Calculated properties

We ran LDA on C5H9Cl4Hg2NO2 [#1] (remark: doubtful) and found that its m_h* (harmonic average over directions) is 7.445 m0.
When Br4 C4 S3 [#2] is calculated with GLLB-SC (remark: doubtful), the m_h* (harmonic average over directions) is 3.805 m0.
We ran rVV10 on CH3Cl3Sn [Pnma] (at 4 GPa) (remark: doubtful) and found that its m_h* (harmonic average over directions) is 1.252 m0.
We ran rev-vdW-DF2 on F (fluorine) [#69] (under an applied pressure of 6 GPa) (remark: doubtful) and found that its m_h* (harmonic average over directions) is 1.872 m0.
When ilmenite-type zinc metastannate [#148] (ε = -3% along [0001], all other strain components zero) is calculated with PBEsol, the m_h* (harmonic average over directions) is 2.685 m0, the strain-induced change in total energy is 7.447 meV/atom and the applied uniaxial stress (σ > 0 for tension) is -6.734 GPa.
When Ag1 Li2 P1 [#63] is calculated with r2SCAN (remark: doubtful: the gap is so narrow that the bands may be inverted), the m_h* (harmonic average over directions) is 0.226 m0.
We ran TASK on ordered InSb2O4Br0.5Cl0.5 [#139] and found that its m_h* (harmonic average over directions) is 0.733 m0.
We ran GLLB-SC on SrNb2O6 (strontium metaniobate) [#162] (under an applied pressure of 7.5 GPa) and found that its m_h* (harmonic average over directions) is 1.261 m0.
When ordered Mg0.5Hg0.5GeAs2 [#82] is calculated with r2SCAN, the m_h* (harmonic average over directions) is 0.078 m0, the VRH shear modulus G is 30.32 GPa, the VRH-averaged elastic modulus E is 78.08 GPa, the second-order elastic constant C11 is 91.24 GPa and the second-order elastic constant C12 is 47.44 GPa.
We ran r2SCAN on Ag2Al2S3Te [C2] (+1.6% uniaxial strain along [001]) (remark: doubtful) and found that its m_h* (harmonic average over directions) is 1.290 m0.
When C6Cl4O2 [P21/c] (+1.5% biaxial strain in the (001) plane) is calculated with HSE06+D3 (remark: doubtful), the m_h* (harmonic average over directions) is 2.672 m0.
When Ag1 Cl6 Na2 Rh1 [#225] is calculated with OFR2, the m_h* (harmonic average over directions) is 2.188 m0.